Simulation summary

Crystal & Symmetry & Method & Calculated band gap in the presence of spin-orbit coupling [eV] \\
\hline
Se1 Sn3 Y5 & P6$_3$/mcm, hexagonal & DFT-r2SCAN & 0.00 \\
Au6 Ca3 Zn5 & Pmmn, orthorhombic & DFT-r2SCAN & 0.00 \\
Bi1 Pd2 Pt1 & Pmma, orthorhombic & DFT-r2SCAN & 0.00 \\
Mo2 Nb3 Ta2 & C2/m, monoclinic & DFT-r2SCAN & 0.00 \\